First-principles data

formula; system; theory; remark; result
gas-phase conversion of Ir(CH2CHCH2)(CO)3 to Ir(NH2NH)(CO)3 via protonolysis by N2H4 with release of CH3CHCH2; -; PBE0-D3(BJ)//ωB97X-D3(BJ); the same calculation in ωB97M-V missed its lab check on activation energies; activation enthalpy at 298 K (from separated reactants, singlet path) 49.8 kJ/mol
the gas-phase abstraction Cu(iPr-amd) + CH3 → Cu(CH3CH(CH3)NC(CH3)NC(CH3)CH3) + CH4; iPr-amd: N,N'-diisopropylacetamidinate; PBE0-D3(BJ)//ωB97X-D3(BJ); the same calculation in ωB97M-V missed its lab check on activation energies; activation enthalpy at 298 K (from separated reactants, doublet path) -57.4 kJ/mol
the gas-phase protolysis NbF5 + HN(CH3)2 → Nb(N(CH3)2)F4 + HF; -; ωB97M-V//ωB97X-D3(BJ); "this method missed its lab check on activation energies; the saddle lies below the separated products"; activation enthalpy at 298 K (from separated reactants, singlet path) 36.9 kJ/mol
gas-phase protolysis Cu(acac)2 + N2H4 → Cu(NH2NH)(acac) + Hacac; Hacac: acetylacetone (enol), acac: acetylacetonate; ωB97M-V//ωB97X-D3(BJ); "this method missed its lab check on activation energies; the saddle lies below the separated products"; activation enthalpy at 298 K (from separated reactants, doublet path) 50.7 kJ/mol
gas-phase reaction Ti(nBu)(NMe2)3 → TiH(NMe2)3 + C4H8; C4H8: 1-butene; ωB97M-V; not checked against measurements; "activation enthalpy at 298 K (one step) 147.3 kJ/mol; Gibbs energy of activation at 298 K and 1 bar (one step) 153 kJ/mol; Gibbs energy of activation at 500 K and 1 bar (one step) 156 kJ/mol; Gibbs energy of activation at 700 K and 1 bar (one step) 158 kJ/mol; activation entropy at 298 K and 1 bar (one step) -18 J/(mol K)"
gas-phase reaction Hf(CH3O)3Cp + cyclo[NHSiH2NHSiH2] → Hf(cyclo[NSiH2NHSiH2])(CH3O)3 + CpH; "second reactant: a molecular model of a silazane ring of two Si; surface modeled: silicon nitride"; PW6B95-D3(BJ)//ωB97X-D3(BJ); "not checked against measurements; a structure keeps a stray imaginary mode"; activation enthalpy at 298 K (from separated reactants, singlet path) 99.8 kJ/mol
gas-phase reaction In(nPr)3 → InH(nPr)2 + propene; -; PBE0-D3(BJ); not checked against measurements; "activation enthalpy at 298 K (one step) 137.1 kJ/mol; activation entropy at 298 K and 1 bar (one step) 5 J/(mol K)"
the gas-phase reaction Y(iPr)3 → YH(iPr)2 + propene; -; ωB97M(2)//PBE0-D3(BJ); "not checked against measurements; the saddle lies below the separated products"; activation enthalpy at 298 K (one step) 59.2 kJ/mol
gas-phase reaction Al(CH3CH(CH2)CH3)2F → Al(CH3CH(CH2)CH3)(CH3)F + CH3CHCH2; -; PBE0-D3(BJ); the same calculation in ωB97M-V missed its lab check on main-group barriers; "activation enthalpy at 298 K (one step) 144.5 kJ/mol; activation entropy at 298 K and 1 bar (one step) -14 J/(mol K)"
gas-phase reaction Li(OEt) → Li(OH) + C2H4; -; PBE0-D3(BJ); not checked against measurements; "activation enthalpy at 298 K (one step) 238.0 kJ/mol; activation entropy at 298 K and 1 bar (one step) 8 J/(mol K)"
gas-phase protolysis RuCp2 + HCOOH → Ru(HCOO)Cp + CpH; -; PW6B95-D3(BJ)//ωB97X-D3(BJ); "the same calculation in ωB97M-V missed its lab check on activation energies; the saddle lies below the separated products"; activation enthalpy at 298 K (from separated reactants, singlet path) 182.2 kJ/mol
the gas-phase reaction Rh(iPr-amd)(cod) + H2 → RhH(cod) + HiPr-amd; cod: 1,5-cyclooctadiene, iPr-amd: N,N'-diisopropylacetamidinato; ωB97M-V//PBE0-D3(BJ); "not checked against measurements; the saddle lies below the separated products; oxidative addition wasn't searched"; "activation enthalpy at 298 K (one step, from separated reactants) 74.1 kJ/mol; Gibbs energy of activation at 298 K and 1 bar (one step, from separated reactants) 112 kJ/mol; Gibbs energy of activation at 500 K and 1 bar (one step, from separated reactants) 138 kJ/mol; Gibbs energy of activation at 700 K and 1 bar (one step, from separated reactants) 165 kJ/mol"
gas-phase reaction Ru(chd)(CO)2 + SiF(OH)(OSiH3)2 → RuH(OSiF(OSiH3)2)(chd)(CO)2; "second reactant: a molecular model of a silanol beside a fluoride; surface modeled: silica; chd: 1,3-cyclohexadiene"; PBE0-D3(BJ)//ωB97X-D3(BJ); "not checked against measurements; part of the path wasn't followed, so the barrier may be higher"; activation enthalpy at 298 K (from separated reactants, singlet path) 64.5 kJ/mol
gas-phase reaction Al(CH3CH(CH3)O)(CH3)2 + Si(OH)2(OSiH3)2 → Al(OSi(OH)(OSiH3)2)(CH3CH(CH3)O)(CH3) + CH4; "second reactant: a molecular model of a geminal silanol; surface modeled: silica"; PBE0-D3(BJ)//ωB97X-D3(BJ); not checked against measurements; activation enthalpy at 298 K (from separated reactants, singlet path) -52.0 kJ/mol
Zn(CH3CH)(C2H5) + CH4 abstraction channel of the gas-phase Zn(C2H5)2 + CH3 reaction; -; PW6B95-D3(BJ)//ωB97X-D3(BJ); the same calculation in ωB97M-V missed its lab check on activation energies; activation enthalpy at 298 K (from separated reactants, doublet path) 31.3 kJ/mol
gas-phase conversion of Zn(C2H5)2 to Zn(C2H5)Cl via protonolysis by HCl with release of C2H6; -; PW6B95-D3(BJ)//ωB97X-D3(BJ); the same calculation in ωB97M-V missed its lab check on activation energies; activation enthalpy at 298 K (from separated reactants, singlet path) 19.1 kJ/mol